First-principles data

compound, symmetry, functional, shear modulus (Hill average) [GPa], Young's modulus (Hill average) [GPa], Poisson's ratio (Hill average), Vickers hardness (empirical estimate) [GPa], longitudinal speed of sound in a polycrystal [km/s], transverse speed of sound in a polycrystal [km/s]
In3PAs2, Imm2, GFN1-xTB (tight binding), 16.53, 45.25, 0.369, 2.495, 3.881, 1.768